* C₄H₈Li₂O₈ (#2), (012)-oriented surface, outermost layer CHO₂, subsurface LiC₂H₃O: r2SCAN+rVV10 offset of occupied surface levels above the VB edge 2.37 eV, offset of the empty surface band minimum below the bulk CBM 1.14 eV, direction-averaged surface stress (tensile positive) -0.1 N/m
* BaMn₂P₂ (#139), (101)-oriented surface, outermost layer a half layer of Ba, subsurface Mn: r2SCAN meta-GGA direction-averaged surface stress (tensile positive) -0.4 N/m